{"compound": "beta-Si3N4", "space_group": "P63/m", "system": "Rh on Si's site, net spin 0 μB at charge -3 and 1 μB at charge -4", "method": "HISS", "remark": "one charge is never the lowest (negative U); the spin is unsure; an unsure charge correction; such values missed their lab check", "structural relaxation energy of the q = -3 state from the atomic positions of the q = -4 state [eV]": 1.11, "SHR in charge state -3, from the geometry of charge state -4": 27, "effective vibrational quantum ħΩ at charge -3 along the generalized coordinate Q between charge states -3 and -4 [meV]": 35, "structural relaxation energy of the q = -4 state from the atomic positions of the q = -3 state [eV]": 0.98, "SHR in charge state -4, from the geometry of charge state -3": 27, "effective vibrational quantum ħΩ at charge -4 along the generalized coordinate Q between charge states -3 and -4 [meV]": 30}
{"compound": "the reaction CHC* → CH* + C* on Ru(0001) precovered with 3.9 CN per nm²", "system": "1.02 nm² cell", "method": "optB88-vdW//rev-vdW-DF2", "remark": "the same calculation in rev-vdW-DF2 missed its lab check on clean surfaces' barriers", "activation energy from the adsorbed reactant [eV]": 1.03, "reverse reaction barrier with respect to separately adsorbed products [eV]": 1.12, "ΔETS relative to the clean surface (gas-phase reference for both) [eV]": 0.52}
{"compound": "threefold-coordinated Si atom bonded to two Si and one O, close to the Al2O3/Si(001) interface", "system": "0.6 Å into the Si from interface 1, the upper (001) face of Si against Al2O3, total charge 0, reaction: Si• + H2O → Si-OH + H", "method": "LC-ωPBE + transition-state theory with a kT/h prefactor", "remark": "one path at one site in one model; the released atom ends up bonded, not free; an end point may not be fully relaxed; more than one step, with one saddle converged; not checked against measurements", "log10 of the reverse-reaction rate per second with zero-point vibrational energy correction, 125 °C": 0.6, "log10 of the reverse-reaction rate per second with zero-point vibrational energy correction, 400 °C": 5.9}
{"compound": "InGaZnO4 in the amorphous state", "system": "reaction In-O + H2O → In-OH + H-O of one molecule with one In-O bond, single representative site, r(In–O) = 2.19 Å, 6 O on the attacked In, 4 In on the leaving O, angles to the bond 108°/112°/139°", "method": "rev-vdW-DF2 on r2SCAN+rVV10 geometries", "remark": "barely checked against measurements; a learned potential made the glass; other bonds change too; probably about 0.2 eV too low, to judge by coupled cluster on molecules; the search is unsure in glasses with a metal; includes the molecule's move from another atom, where it may react more easily; the attacked bond doesn't fully break", "ETS − E(lowest state of the molecule beside the bond) [eV]": 1.03}
{"compound": "Hf adatom on (001)-oriented D022 Al3Hf with an outermost layer of Al", "system": "most stable rearrangement of the surface atoms found with 1×1 periodicity", "method": "RPBE + transition-state theory with r2SCAN vibrations", "remark": "the same calculation in r2SCAN missed its lab check on pure metals' adatoms; its lowest form is Hf on Al's site plus Al adatom", "common logarithm of the diffusion coefficient of the individual defect in cm²/s at 300 °C": -22.3, "log10 of the mass-transfer surface diffusivity δs·Ds in cm^3/s at 100 °C, stoichiometric composition": -49.9, "log10 of the mass-transfer surface diffusivity δs·Ds in cm^3/s at 300 °C, stoichiometric composition": -36.2, "log10 of the mass-transfer surface diffusivity δs·Ds in cm^3/s at 400 °C, stoichiometric composition": -32.4}
{"compound": "Si2N2O", "space_group": "Cmc21", "system": "silicon-site phosphorus, charge +1, atom: N with 1 P at 1.64 Å and 2 Si at 1.77 to 1.78 Å, 1.6 Å from the defect", "method": "PBEsol ΔSCF on r2SCAN geometries", "remark": "such values missed their lab check", "N 1s core-level shift relative to the perfect crystal [eV]": 1.62}
{"compound": "bare Mo(110)", "system": "O atom (bonded to 3 Mo of the surface) of reacted N2O (split into N2 (on Mo) and O (on Mo)), coverage 0.89 per nm²", "method": "PBEsol ΔSCF on r2SCAN+rVV10 geometries", "remark": "not checked against measurements; other products may be lower", "O 1s XPS chemical shift referenced to O bonded to N in the free N2O molecule after addition of the adsorbate-free surface's work function [eV]": -6.59}
{"compound": "Fe-doped polar orthorhombic ZrO2 (Pca2₁) with Fe on 12.5% of cation sites and charge-compensating vacancies on 3.12% of O sites", "system": "zero external stress, random alloy modelled by one Zr28Fe4O62 SQS", "method": "DFT (LDA)", "remark": "the gap is narrow, which makes responses unsure", "average low-frequency dielectric constant at constant strain": 30.2, "static dielectric constant along the long a axis at fixed strain": 22.7, "clamped static relative permittivity along b": 29.2, "κ along the polar axis c (static, fixed strain)": 38.5}
{"compound": "bare tungsten(110)", "system": "HfCl4 adsorbed on a full inhibitor layer of p-toluidine (bound by toluidine → C7H8N* + ½ H2; 2.0 per nm²), 1.48 nm² supercell, gas pressure 10 Pa", "method": "transition-state theory on optB88-vdW//r2SCAN+rVV10", "remark": "not checked against measurements; with estimated vibrations", "log₁₀ of the equilibrium fractional surface coverage of the undissociated molecule at 250 °C, reactions excluded": -2.1}
{"compound": "Si–Ge bond cleavage in SiH(GeH3)(SiH3)-GeH3 (a cluster model of SiGe) by OH⁻ in aqueous solution", "system": "extra explicit H2O: 3, etchant: 1 mol/L, pathway: direct, no adduct", "method": "LC-ωPBE-D3(BJ)/SMD//B3LYP-D4", "remark": "this method missed its lab check; ωB97M-V's barriers for Ge and SiGe are far above those from measured etch rates", "free energy of activation ΔG_act (25 °C, max. rise from reactants or any prior minimum) [kJ/mol]": 74.5, "common logarithm of the transition-state theory (TST) rate per bond per second in 1 molar etchant at 25 °C": -0.3}
{"compound": "hydroxylated monoclinic ZrO2(-111), with 4.5 bridging OH per nm², carrying the product of MoCl5 → MoCl4* + Cl*", "system": "H2 adsorbed, simulation cell cross-section 1.33 nm²", "method": "r2SCAN+rVV10", "remark": "the precursor's own reaction is doubtful; the reference surface relaxed to a lower form", "shortest H(molecule)–H(surface) distance [Å]": 2.13, "net Bader charge on the adsorbed molecule [e]": 0.00}
{"compound": "periodic (101) heterostructure of rutile-structured TiO2 and GeO2", "system": "alternating blocks of 2 and 1 cation layers, unstressed cell, P21/c, crystallographic axes of ideal rutile", "method": "r2SCAN+rVV10", "remark": "this method missed its lab check; undoped rutile TiO2 comes out much too soft", "soft phonon frequency for polarization along a [cm-1]": 259, "soft-mode wavenumber along b [cm-1]": 147, "frequency of the soft mode polarized along c [cm-1]": 211, "ratio of the soft-mode dielectric strength to the ionic permittivity along a": 0.70, "soft-mode fraction of the ionic dielectric constant along b": 0.12, "relative contribution of the soft mode to the lattice dielectric constant along c": 0.22}
{"compound": "isolated system of one neutral lithium atom and one neutral molybdenum atom", "system": "lowest electronic state identified", "method": "scalar-relativistic r2SCAN", "HOMO energy at 2.4 Å [eV]": -3.51}
{"compound": "Ge", "space_group": "Fd-3m", "system": "interstitial Co at the Lomer edge dislocation, Burgers vector 1/2⟨110⟩, line along ⟨110⟩, glide plane (001), core structure: 5/7 ring, one defect per 16.1 Å of line", "method": "DFT (r2SCAN)", "remark": "this method missed its lab check in Si; the crystal between the cell's cores is strongly sheared", "dislocation binding energy of the defect with charge 0, positive if attractive [eV]": 0.88}
{"compound": "isolated system of one neutral krypton atom and one neutral lanthanum atom", "system": "lowest electronic state identified", "method": "scalar-relativistic r2SCAN", "HOMO energy at 2.4 Å [eV]": -2.58, "HOMO energy at 2.6 Å [eV]": -2.72, "HOMO energy at 2.8 Å [eV]": -2.85, "HOMO energy at 3 Å [eV]": -2.61, "HOMO energy at 3.25 Å [eV]": -2.72, "HOMO energy at 3.5 Å [eV]": -2.80}
{"compound": "HfZrO4", "space_group": "P21", "system": "Ge on Hf's site, an ordered alloy", "method": "r2SCAN with HSE06 band edges + a polaron self-interaction correction", "remark": "a charge may not be stable; the host's gap may be too narrow; the carriers probably lie mostly on the host's atoms", "(+/0) level relative to the valence band maximum [eV]": 0.88, "(+/0) level's depth below the conduction band minimum [eV]": 4.83}
{"compound": "gas-phase reaction RhH(CO)4 + HI → RhI(CO)4 + H2", "method": "PBE0-D3(BJ)//ωB97X-D3(BJ)", "remark": "the same calculation in ωB97M-V missed its lab check on activation energies", "ΔH‡(298 K) relative to separated reactants on the singlet surface [kJ/mol]": 98.0}
{"compound": "low quartz (SiO2)", "system": "silicon-site mercury, lowest-energy structure taken separately for each charge", "method": "hybrid DFT (HSE06)", "remark": "not checked against measurements", "(−/2−) level relative to the valence band maximum [eV]": 3.77, "∂(ε(-1/-2) − E_VBM)/∂P [meV/GPa]": 17, "pressure coefficient of EC − ε(-1/-2) [meV/GPa]": 88}
{"compound": "amorphous InGaO_x (In/Ga = 3/1)", "system": "O atom (bonded to 3 In at 2.03 to 2.07 Å), quenched sample no. 3, free of defects", "method": "r2SCAN with semicore states", "remark": "such values missed their lab check; a learned potential made the glass", "C_Q (e²qQ/h) of ¹⁷O [MHz]": 5.70}
{"compound": "a-Al2O3 with a surface OH coverage of 7.2 per nm²", "system": "MoO2Cl2 adsorbed on a full inhibitor layer of iodoethane (bound by EtI + H* → C2H5* + HI; 4.5 per nm²), less one molecule per cell,, simulation cell cross-section 1.11 nm²", "method": "rev-vdW-DF2//r2SCAN+rVV10", "remark": "not checked against measurements; one patch of a glass that a learned potential made; the slab has a lower form", "non-dissociative adsorption energy (negative if bound) [eV]": -0.84}
{"compound": "electron-impact ion-pair formation from gas-phase CHF2CN giving CF2CN⁺ and H⁻", "system": "parent molecule: difluoroacetonitrile", "method": "r2SCAN-D4//ωB97X-D3(BJ)", "remark": "not checked against measurements", "0 K thermochemical threshold energy [eV]": 12.66}
{"compound": "TiF3 adsorbed on the N/Ti termination of TiN(100)", "method": "rev-vdW-DF2", "remark": "this method missed its lab check", "adsorption energy, with more negative values meaning stronger binding [eV]": -2.68, "ΔEf (vs. Ti(s), HF(g), H2(g)) [eV]": -5.88}
{"compound": "Pt(110) surface carrying 9.2 adsorbed chlorine atoms per nm², with no termination before adsorption", "system": "removal of one surface atom as PtCl4(g), 0.87 nm^2 surface supercell", "method": "RPBE//r2SCAN+rVV10", "remark": "not checked against measurements; an upper bound", "removal energy at the easiest site found, with any ligands taken from the surface [eV]": 1.46}
{"compound": "interstitial Cu in amorphous GeSe", "system": "cell average, taking the minimum-energy configuration from each cell", "method": "DD-PBE0 on r2SCAN geometries", "remark": "not checked against measurements; a learned potential made the glass", "(+/−) level relative to the valence band maximum [eV]": 0.66}
{"compound": "H-terminated Si(001)-(2×1) under +3.0% in-plane strain", "system": "reaction Ge2H6(g) + H* → GeH3* + GeH4(g) (exchange with a surface group; the molecule's Ge atom gives one of its own H atoms to the leaving group, and takes the surface's) at a surface Si atom, periodic surface cell, 2.51 nm²", "method": "transition-state theory on HSE06-D3(BJ)//r2SCAN+rVV10", "remark": "not checked against measurements", "log10 k (s⁻¹) for barrier crossing from the adsorbed state, 800 °C": 5.9, "log10 k (s⁻¹) for barrier crossing from the adsorbed state, 1000 °C": 7.1}
{"compound": "gas-phase dissociative electron attachment e⁻ + ZnEt(NMe2) → Zn(NMe2) + C2H5⁻", "method": "CCSD(T)//ωB97X-D3(BJ)", "remark": "not checked against measurements", "0 K thermochemical threshold energy [eV]": 3.33}
{"compound": "the gas-phase reaction Ru(EtCp)2 → Ru(EtCp) + EtCp", "method": "CCSD(T)//PBE0-D3(BJ)", "remark": "not checked against measurements", "DH_298 (bond dissociation enthalpy) [kJ/mol]": 611.0}
{"compound": "gaseous ReI4", "system": "name: rhenium tetraiodide", "method": "PBE0-D3(BJ)//ωB97X-D3(BJ)", "E_elec(S = 1/2) − E_elec(S = 3/2) [eV]": 0.19}
{"compound": "TlPt5Si", "space_group": "P4/mmm", "system": "r2SCAN lattice parameters and atomic positions", "method": "HSE06 + Boltzmann transport with a constant relaxation time", "remark": "the same calculation in r2SCAN missed its lab check on Hall coefficients for a constant mean free path", "295 K ordinary Hall coeff. (low field, B along a, − for electrons, + for holes) [×10⁻¹⁰ m³/C]": 3.48, "weak-field ordinary Hall constant at 295 K for a c-axis field (positive if hole-like) [×10⁻¹⁰ m³/C]": 2.08, "direction-averaged ordinary low-field Hall coefficient RH at 295 K (negative for electrons) [×10⁻¹⁰ m³/C]": 3.02}
{"compound": "h-BN", "space_group": "P63/mmc", "system": "vacancy of N next to interstitial H, at the measured lattice, charge +1, spin 1/2, about Cs symmetry, nucleus: B with 3 N at 1.44 to 1.49 Å, 2.43 Å from the atom with the most spin, mean of 2 alike", "method": "hybrid DFT (HSE06)", "remark": "this charge is never the stable one", "¹¹B nuclear quadrupole coupling eQV_zz/h [MHz]": 3.57, "EFG asymmetry (Vxx − Vyy)/Vzz": 0.27, "spin-up minus spin-down electron count in the atom's Voronoi cell [electrons]": 0.006, "PAW-sphere s spin population of the atom [electrons]": 0.001, "p contribution to the site's PAW-sphere spin magnetisation [electrons]": 0.004}
{"compound": "RuSi", "space_group": "Pm-3m", "system": "S trapped at a vacancy of Si, S next to 8 Ru and 5 Si, including the vacancy's formation, S taken from H2S with release of H2, removed Si referred to the pure element", "method": "RPBE on rescaled r2SCAN geometries", "remark": "not checked against measurements", "solution energy without ZPE correction [eV]": 2.78, "ZPE-corrected solution energy (ZPE from r2SCAN) [eV]": 2.69}
{"compound": "Ir", "space_group": "Fm-3m", "system": "free-standing 0.67 nm thick (111) film, 3 atomic layers, with 7.8 O atoms/nm² adsorbed in an ordered layer on the top face, 300 K, current along [1-21]", "method": "RPBE on rescaled r2SCAN geometries", "remark": "not checked against measurements; functionals differ widely on its moments", "ballistic conductance per unit width at E − EF = -0.2 eV [G₀/nm]": 13.0, "ballistic conductance per unit width at E − EF = -0.1 eV [G₀/nm]": 13.0, "ballistic conductance per unit width at E − EF = +0.1 eV [G₀/nm]": 14.2, "ballistic conductance per unit width at E − EF = +0.2 eV [G₀/nm]": 11.8}